SCAN+rVV10 run on NbS [P3m1, no. 156], Cd_Nb, 1 in 18 (remark: doubtful: it includes the strain energy of another functional's geometry) finished: substitutional energy = 2.41 eV
EAM (force field) run on PtNi₄Cu₄ (100) surface [I4/mmm, no. 139], 7.6 Å film finished: surface energy σ = 2.04 J m⁻²
r²SCAN run on Sc2Cu2Sn [Cmmm] finished: DOS within ~0.2 eV of E_F = 0.726 states/eV per atom
r²SCAN+D4 run on SrMgAg (001) surface [Pnma, no. 62], 8.8 Å film (remark: doubtful: it includes the strain energy of another functional's geometry) finished: surface energy σ = 0.69 J m⁻²